Simulation summary

| Crystal | Space group | System | Method | Remark | WF [eV] |
|---|---|---|---|---|---|
| Mg6AuBi2 | P-62m | (10-10) surface, 19.8 Å film | DFT (r2SCAN) | doubtful | 3.73 |